Computed values

Sr8Ca8Y7Ru8AsO48 (space group P1); r2SCAN meta-GGA; total magnetic moment per atom: 0.00 μ_B/atom
Y₇Sc₄ReN₁₂ (space group P3m1); r2SCANh (remark: the magnetic order is undecided); total magnetic moment per atom: 0.08 μ_B/atom
CsRbPdGe2 (space group C2); r2SCAN+rVV10; total magnetic moment per atom: 0.00 μ_B/atom
Si₅O(AsO₄)₆ (space group P3̄1c); r2SCAN meta-GGA; total magnetic moment per atom: 0.00 μ_B/atom
Cs2SrF4 (space group I4/mmm); r2SCAN+rVV10; total magnetic moment per atom: 0.00 μ_B/atom
β-Ag₃VO₄; r2SCAN+rVV10; total magnetic moment per atom: 0.00 μ_B/atom
SrBON (space group P2₁/c); HSE06 hybrid DFT; total magnetic moment per atom: 0.00 μ_B/atom
Na₃BiO₃ (space group I4̄3m); r2SCAN meta-GGA; total magnetic moment per atom: 0.00 μ_B/atom